Calculations on the second transition state in the aqueous cleavage of the Si-O bond of Si(NH2)(OH)2-OSiH3 (a cluster model of silicon oxynitride) by HO2⁻ (keeping its O-O bond) (3 further explicit waters, etchant at 1 mol/L, associative path; at this point: H transfer) with B3LYP-D4/C-PCM yield a Si–O distance to the leaving group of 1.782 Å and an imaginary frequency (absolute value) of 760 cm^-1. With B3LYP-D4/C-PCM, we obtain for the second intermediate in the aqueous cleavage of the Si-O bond of SiF3-OAl(OH)3⁻ (a cluster model of a silicate of Al) by OH⁻ (3 further explicit waters, etchant at 1 mol/L, associative path; at this point: adduct) (remark: continuum solvation is poor at so high a charge) a Si–O distance to the leaving group of 1.616 Å. Calculations on an intermediate of the gas-phase ligand exchange Hf(CH3O)4 + SiH3N(CH3)2 → Hf(N(CH3)2)(CH3O)3 + SiH3OCH3 (singlet spin state, old bonds retained alongside the new) with ωB97X-D3(BJ) yield a r(Si–O) for the bond made in the reaction of 2.12 Å and a Si-O Mayer bond order (bond formed by the reaction) of 0.35. With B3LYP-D4/C-PCM, we obtain for the first transition state in the aqueous cleavage of the Si-O bond of Si(NH2)2(OH)-OSiH3 (a cluster model of silicon oxynitride) by HO2⁻ (keeping its O-O bond) (3 further explicit waters, etchant at 1 mol/L, associative path; at this point: Si-O forms and H transfer) a Si–O distance to the leaving group of 1.708 Å, an imaginary frequency (absolute value) of 98 cm^-1, a forming Si–O bond distance of 2.161 Å and a ∠(incoming group···central atom–leaving group) of 178 degrees. With B3LYP-D4/C-PCM, we obtain for the third transition state in the aqueous cleavage of the Si-O bond of Si(OSi(OH)3)2(OH)-OSi(OH)3 (a cluster model of SiO2) by H3PO4 (3 further explicit waters, etchant at 1 mol/L, associative path; at this point: Si-O breaks) a Si–O distance to the leaving group of 2.205 Å and an imaginary frequency (absolute value) of 80 cm^-1. With ωB97X-D3(BJ), we obtain for the transition state of the gas-phase ligand exchange Ti(CH3CH(CH3)O)4 + SiH2Cl2 → Ti(CH3CH(CH3)O)3Cl + SiH2ClOCH(CH3)2 (along the singlet reaction coordinate) a forming Si–O bond length of 1.83 Å and a Mayer bond order of the forming Si-O bond of 0.69. Calculations on the transition state of the gas-phase ligand exchange Rh(hfac)(CO)2 + SiH2I2 → RhI(CO)2 + SiH2IOC(CF3)(CHC(CF3)(O)) (singlet path; hfac: hexafluoroacetylacetonate) with ωB97X-D3(BJ) yield a forming Si–O bond length of 1.84 Å and a Mayer bond order of the forming Si-O bond of 0.67. Calculations on the fourth transition state in the aqueous cleavage of the Si-O bond of SiF3-OSn(OH)3 (a cluster model of a silicate of Sn) by HF (3 further explicit waters, etchant at 1 mol/L, associative path; at this point: Si-O breaks and H transfer) with B3LYP-D4/C-PCM yield a Si–O distance to the leaving group of 2.816 Å and an imaginary frequency (absolute value) of 65 cm^-1.